Calculated properties

* rhombohedral Mg2CoNi3 (R-3m): r2SCAN formation energy per atom -0.11 eV/atom
* triclinic BrF2 (P1): r2SCAN+rVV10 formation energy per atom -0.80 eV/atom
* cubic copper thiochromite (Fd-3m): PBE formation energy per atom -0.65 eV/atom
* Li10Ni27Sn3O40 (P1): r2SCAN+U formation energy per atom -1.45 eV/atom
* cubic NaLaPtSn (F-43m): PBE formation energy per atom -0.67 eV/atom
* orthorhombic RaBaPb (Pnma): r2SCAN+rVV10 formation energy per atom -0.66 eV/atom
* monoclinic KCo4O5 (C2/m): r2SCAN+U formation energy per atom -1.25 eV/atom
* trigonal LuGeTaO6 (P312): HSE06 formation energy per atom -2.75 eV/atom